When GeSiO4 in P-42_1m, No. 113 is calculated with DFT-LDA, the cell length a is 4.268 Å and the cell length c is 5.555 Å. We ran r²SCAN on Sb substituting for Ge (site 2 of 3) in Ge3Si5 in Pm (1 in 12) and found that its cell length a is 6.789 Å, its length of lattice vector b is 3.920 Å, its cell length c is 6.786 Å, its average distance from the dopant site to its 4 nearest neighbors is 2.595 Å and its relative change in mean atomic volume is 1.355 %. We ran GGA-PBEsol on BiSb3Te6 in Cm, No. 8 and found that its cell length a is 15.18 Å, its length of lattice vector b is 4.257 Å and its cell length c is 9.744 Å. When Zr at the Ti position (Zr_Ti) in D022 Al3Ti (1 in 9) is calculated with r²SCAN, the cell length a is 3.837 Å, the cell length c is 8.602 Å, the average distance from the dopant site to its 12 nearest neighbors is 2.862 Å and the relative change in mean atomic volume is 1.318 %. When O at the C position (O_C) in InZrMgC in P-6m2, No. 187 (1 in 8) is calculated with r²SCAN, the cell length a is 3.372 Å, the cell length c is 14.79 Å, the average distance from the dopant site to its 6 nearest neighbors is 2.342 Å and the relative change in mean atomic volume is -1.018 %. When Ge at the Al position (Ge_Al) (site 2 of 2) in Al2ZnSe4 in I-4, No. 82 (10% Ge) is calculated with r²SCAN, the cell length a is 5.593 Å, the cell length c is 10.93 Å, the average distance from the dopant site to its 4 nearest neighbors is 2.545 Å and the relative change in mean atomic volume is 1.035 %. When Ga at the Sn position (Ga_Sn) (site 1 of 2) in Sn2GeSiO8 in Cmm2, No. 35 (1 in 8) is calculated with GGA-PBE, the cell length a is 6.466 Å, the length of lattice vector b is 6.483 Å, the cell length c is 6.032 Å, the average distance from the dopant site to its 6 nearest neighbors is 2.007 Å and the relative change in mean atomic volume is -1.024 %. When Sb substituting for S in MgBe4SSe4 in Imm2 (1 in 5) is calculated with r²SCAN, the cell length a is 3.716 Å, the length of lattice vector b is 3.692 Å, the cell length c is 27.04 Å, the average distance from the dopant site to its 4 nearest neighbors is 2.560 Å and the relative change in mean atomic volume is 1.820 %. When Sn at the As position (Sn_As) in Al4As3P in P-43m, No. 215 (8.33% Sn) is calculated with GGA-PBEsol, the cell length a is 5.654 Å, the average distance from the dopant site to its 4 nearest neighbors is 2.596 Å and the relative change in mean atomic volume is 1.732 %. We ran GGA-PBE on Sc at the Zr position (Sc_Zr) (next to 3 C and 3 N) in Zr4CN3 in R-3m, No. 166 (1 in 16) and found that its cell length a is 3.271 Å, its cell length c is 32.06 Å, its average distance from the dopant site to its 6 nearest neighbors is 2.325 Å and its relative change in mean atomic volume is -0.274 %. When Ti at the W position (Ti_W) (next to 2 Ge and 8 Si) in MoW2Ge2Si4 in Fmm2, No. 42 (1 in 6) is calculated with r²SCAN, the cell length a is 4.598 Å, the length of lattice vector b is 7.968 Å, the cell length c is 13.77 Å, the average distance from the dopant site to its 10 nearest neighbors is 2.649 Å and the relative change in mean atomic volume is 0.433 %. We ran GGA-PBE on Al3Ru2 in I4/mmm, No. 139 and found that its cell length a is 3.101 Å and its cell length c is 14.34 Å. We ran GGA-PBE on ST12 Ge and found that its cell length a is 6.016 Å, its cell length c is 7.162 Å, its ρ_calc is 5.583 g/cm3, its mean NN distance is 2.521 Å and its minimum interatomic distance excluding H atoms is 2.521 Å. Experiment gives it a = 5.93, c = 6.98 Å (γ, tP12, metastable, decompressed from β-Ge) and a density of 5880 kg/m³ (γ, tP12, metastable, decompressed from high pressure). We ran rev-vdW-DF2 on Sc substituting for W in WMoTe4 in P-6m2 (under -1.6% of biaxial strain in the (0001) plane, 1 in 4) and found that its cell length a is 3.478 Å, its cell length c is 14.30 Å, its average distance from the dopant site to its 6 nearest neighbors is 2.842 Å and its relative change in mean atomic volume is 0.674 %. We ran GGA-PBEsol on Sb at the Ru position (Sb_Ru) in rutile RuO2 (1 in 8) and found that its cell length a is 4.497 Å, its cell length c is 3.119 Å, its average distance from the dopant site to its 6 nearest neighbors is 2.018 Å and its relative change in mean atomic volume is 2.213 %. We ran GGA-PBEsol on substitutional Mn (Mn_Ni) in Ni (12.5% Mn) and found that its cell length a is 3.488 Å, its average distance from the dopant site to its 12 nearest neighbors is 2.467 Å and its relative change in mean atomic volume is 2.179 %.